Au1 Na1 Pb1 Se2 (P2/c)
functional: MACE-MPA-0 (machine-learned potential)
K0: 22 GPa

TaWMoRh (P4mm)
functional: PET-OMat-S (machine-learned potential)
K0: 240 GPa

Ag1 Ni2 Pd1 Ti8 (I4/mmm)
functional: MACE-MPA-0 (machine-learned potential)
K0: 139 GPa

Hf3 Pt1 Rh2 (P4/mmm)
functional: PET-MAD-S 1.6 (machine-learned potential)
K0: 159 GPa

Au9 Nb2 Sb1 (P3̄m1)
functional: PBEsol
K0: 156 GPa

Cl1 F3 Pt2 S2 (P1)
functional: rVV10
K0: 23 GPa

Cu2 Si2 Sr1 (Fmmm)
functional: PET-OMAD-S (machine-learned potential)
K0: 86 GPa

Ba1 Mg1 O6 Sr1 Te1 (Cm)
functional: r²SCAN
remark: doubtful: the cell is unstable against strain in DFT
K0: 131 GPa

Ca2 Cd1 O3 (Immm)
functional: MACE-MPA-0 (machine-learned potential)
K0: 106 GPa

Al2 O6 W1 (P3̄1m)
functional: PET-MAD-S 1.6 (machine-learned potential)
K0: 256 GPa

NaSbS (P21/m)
functional: PBEsol
K0: 20 GPa

Cs2 Ir3 Rb1 S6 (Cm)
functional: PET-MAD-S 1.6 (machine-learned potential)
K0: 72 GPa

Ge2 P4 Ru1 Sn2 (P1)
functional: PET-MAD-S 1.6 (machine-learned potential)
K0: 96 GPa

LaLuCu2O2Te2 (P4mm)
functional: PBEsol
K0: 81 GPa

Cd3 Ni2 (P3̄m1)
functional: PET-OMat-S (machine-learned potential)
K0: 85 GPa

Al5 Ge3 (Cmmm)
functional: HSE06
remark: doubtful: it relaxed to a cell whose proportions differ from the given one's by over 8%
K0: 73 GPa

Ba4 Ge3 O12 Sn1 (P1)
functional: PBEsol
K0: 55 GPa

CuYGe (P63mc)
functional: r²SCAN
remark: doubtful
K0: 96 GPa

Ba2 Ga1 Pt1 (R3m)
functional: PBEsol
K0: 18 GPa

Ag1 Al1 Hf1 Pd1 (F4̄3m)
functional: HSE06
K0: 145 GPa

Ba1 Ca1 In1 Zn1 (F4̄3m)
functional: PET-OMat-S (machine-learned potential)
K0: 27 GPa

Al2 O1 Ti6 (Fm3̄m)
functional: MACE-MPA-0 (machine-learned potential)
K0: 148 GPa

Ge4 Ir1 Ni2 (R3̄m)
functional: PBEsol
K0: 147 GPa

O6 Sr1 W2 (C2/m)
functional: PBEsol
K0: 110 GPa